According to PBEsol, Ru<sub>3</sub>Co<sub>2</sub> (#139) (uniaxially strained by +2.4% along [001], zero transverse strain) has an average DOS within approximately ±0.2 eV of the Fermi level of 1.344 states/eV per atom, a spin polarization near E<sub>F</sub> of -7.25 %, a highest spin magnetic moment among all atomic sites of 1.266 μ_B, a magnetocrystalline anisotropy energy E<sub>MCA</sub> (positive favors an easy axis) of -0.018 meV atom⁻¹, a MAE density (easy axis if positive) of -0.227 MJ/m³ and a local orbital moment on the most magnetic species of 0.055 μ_B.